Calculated properties

Compound  Symmetry  Case  Method  Result
TeS  P3221, no. 154  -  r²SCAN+rVV10  density 4.63 g/cm³; energy above competing phases 47 meV/atom; cohesive energy 2.74 eV/atom
TaAsO4  Pca21, no. 29  -  DFT (r2SCAN)  theoretical least direct gap 3.59 eV
Hf7Nb2N9  I4mm, no. 107  V_N[0]  DFT (r2SCAN)  change of the net moment by a vacancy 0.00 μB
Sb16IF47  Cm, no. 8  non-spin-polarized  optB86b-vdW  density 4.59 g/cm³